Calculated properties

When Ga2Se2Te (I41md, no. 109) is calculated with HSE06, the calculated smallest direct band-gap energy Eg,dir is 2.68 eV and the calculated band gap with SOC is 2.42 eV.
We ran HSE06 on C14H12O3N4 (P21, no. 4) and found that its calculated smallest direct band-gap energy Eg,dir is 2.63 eV.
When ordered Mg0.5Zn0.5Se (I-42d, no. 122) is calculated with HSE06, the calculated smallest direct band-gap energy Eg,dir is 3.01 eV.
When Al2SiTe (I-42d, no. 122) is calculated with HSE06, the calculated smallest direct band-gap energy Eg,dir is 1.59 eV, the calculated density is 3.30 g cm⁻³ and the E_hull (compound itself excluded from the hull) is 36 meV atom⁻¹.
When BaBiDyO6Sr (F-43m, no. 216) is calculated with HSE06 (remark: 4f levels left out), the calculated smallest direct band-gap energy Eg,dir is 3.85 eV and the calculated band gap with SOC is 3.87 eV.
When InRbTe2 (R-3m, no. 166) is calculated with HSE06, the calculated smallest direct band-gap energy Eg,dir is 1.37 eV.
We ran HSE06 on Cu2LiPS4 (I-42m, no. 121) and found that its calculated smallest direct band-gap energy Eg,dir is 2.86 eV.
When In2MgSe2Te2 (C2, no. 5) is calculated with HSE06, the calculated smallest direct band-gap energy Eg,dir is 1.89 eV.
When AuO6Sc3 (Pbca, no. 61) is calculated with HSE06, the calculated smallest direct band-gap energy Eg,dir is 2.58 eV.
When half-Heusler AuScSn (F-43m, no. 216) is calculated with HSE06, the calculated smallest direct band-gap energy Eg,dir is 1.68 eV and the calculated band gap with SOC is 0.16 eV.
When Ag2GeTe4Zn (I-4, no. 82) is calculated with HSE06, the calculated smallest direct band-gap energy Eg,dir is 0.86 eV and the calculated band gap with SOC is 0.63 eV.
We ran HSE06 on BiCa3P (Pm-3m, no. 221) and found that its calculated smallest direct band-gap energy Eg,dir is 0.62 eV.